{"compound": "Tl6TaNbS4Se4", "space_group": "Cmm2", "method": "PBE", "average distance from Ta to its 4 nearest neighbors [Å]": 2.354}
{"compound": "Fe2TaVO8", "space_group": "Amm2", "method": "r2SCAN", "average distance from Ta to its 4 nearest neighbors [Å]": 1.854}